First-principles data

Q: What does PET-OMat-S (machine-learned potential) give for Pt₃Co (space group P4/mmm)?
A: The elastic constant C44 is 85.92 GPa, the Poisson's ratio (Hill average) is 0.327, the longitudinal speed of sound in a polycrystal is 4.091 km/s, the transverse speed of sound in a polycrystal is 2.074 km/s and the elastic Debye temperature is 283.6 K.

Task: estimate the HLE16 result for PtNi₂F₈ (space group C2/m) (remark: not the ground state).
Answer: magnetic moment 0.4 μB per atom

Q: What does r²SCAN give for the (10-10) surface of FeCoSi (space group P-62m) (10.1 Å film)?
A: The calculated band gap is 0.0 eV.

Task: estimate the r2SCAN+rVV10 result for Ta substituting for Nb in NbMo4 (space group I4/m) (1 in 5).
Answer: substitution energy -0.2 eV

Q: What does PBEsol give for Mn₂SrGe₂ (space group Fmmm) (remark: doubtful: it relaxed to a cell whose proportions differ from the given one's by over 8%)?
A: The magnetic moment is 0.8 μB per atom.

Q: What does r2SCANh give for Ag substituting for Zn (site 3 of 4) in BeZn4S3Te2 (space group R3m) (25% Ag)?
A: The calculated gap between filled and empty levels is 0.000 eV.

Task: estimate the r²SCAN result for lead substituting for aluminum in AlFr₂Sb₂ (space group C2/c) (1 in every 6 substituted) (remark: doubtful: the average over energy may be far from the value at the Fermi level itself, and can even change the other way).
Answer: density of states within about 0.4 eV of the Fermi level 0.752 states/eV per atom

Q: What does PBEsol give for Sr₂SiGeH₁₂ (space group R-3m)?
A: The shear modulus (Hill average) is 24.30 GPa, the Young's modulus (Hill average) is 61.95 GPa, the elastic constant C11 is 86.32 GPa, the elastic constant C12 is 22.97 GPa, the elastic constant C13 is 10.82 GPa and the elastic constant C33 is 161.0 GPa.

Q: What does PBEsol+D3 give for Mg substituting for In (site 2 of 3) in In3PAs2 (space group P21) (1 in 12) (remark: doubtful: it includes the strain energy of another functional's geometry)?
A: The substitution energy is -0.1 eV.

Q: What does PBEsol give for Al₂Ga₃P₅(1 0 0) surface (space group Imm2) (5.8 Å thick film)?
A: The surface energy is 1.0 J/m².

Task: estimate the r²SCAN result for IrFe₂(0 0 1) surface (space group C2/m) (17.5 Å thick film).
Answer: surface energy 2.6 J/m²

Q: What does HSE06 give for Mo₈Nb(1 1 0) surface (space group I4/mmm) (13.3 Å thick film) (remark: doubtful: it includes the strain energy of another functional's geometry)?
A: The surface energy is 3.3 J/m².

Q: What does r²SCAN give for a neutral vacancy on the aluminum sublattice (site 1 of 7) in Al₇GaN₇As (space group Pm) (32-atom supercell, elemental reference states)?
A: The formation energy is 7.0 eV.

Task: estimate the r²SCAN result for the (101) surface of Ti4TaCo5 (space group P4/mmm) (11.4 Å film).
Answer: mean distance to the nearest neighbour 2.521 Å, distance between the film's outermost nuclei 10.82 Å and shortest distance between two atoms 2.429 Å

Q: What does SCAN+rVV10 give for Pt₅YAs (space group P4/mmm)?
A: The density of states within about 0.4 eV of the Fermi level is 0.253 states/eV per atom.

Task: estimate the r²SCAN result for a neutral vacancy on the tin sublattice in Sn₂Pd₆Te (space group P-62m) (27-atom supercell, elemental reference states) (remark: doubtful).
Answer: formation energy 1.9 eV